Computed values

cubic SrWF₆ (Fm-3m) was studied in DFT (PBEsol), where its heat of formation equals -2.9 eV per atom.

Within r2SCAN meta-GGA, orthorhombic ScTaPd₆ (Cmmm) is found to have a heat of formation of -0.7 eV per atom.